DFT results

We ran DFT (LDA) on Al3Sc6In2GaN12 (space group P-1) (remark: doubtful: it includes the strain energy of another functional's geometry) and found that its energy relative to the composition-weighted average of AlSc$_{2}$InN$_{4}$ and AlSc$_{2}$GaN$_{4}$ in their P2/m forms is 6.618 meV per atom. We ran r²SCAN+rVV10 on Al$_{3}$Sc$_{6}$InGa$_{2}$N$_{12}$ (space group P$\bar{1}$, triclinic) (remark: doubtful: it includes the strain energy of another functional's geometry) and found that its energy relative to the composition-weighted average of AlSc$_{2}$InN$_{4}$ and AlSc$_{2}$GaN$_{4}$ in their P2/m forms is 7.260 meV per atom.